{"formula": "non-crystalline InGaZnO₄", "case": "O atom (of a hydroxyl; neighbours Ga at 1.87 Å (which has 4 O), Zn at 2.09 Å (4 O), Zn at 2.09 Å (4 O); H at 1.000 Å; 1.0 Å from the defect) at interstitial H (charge +1; as a hydroxyl; nearest metals Ga at 2.5 Å, Zn at 2.5 Å, Zn at 2.5 Å, Zn at 2.6 Å and Ga at 3.0 Å)", "xc": "r2SCAN with half a core hole", "remark": "such values missed their lab check; a learned potential made the glass", "O K-edge XAS onset shift vs. the same atom in the defect-free structure [eV]": 2.49, "O K-edge XAS spectral centroid relative to that of the same atom in the absence of the defect [eV]": 1.49}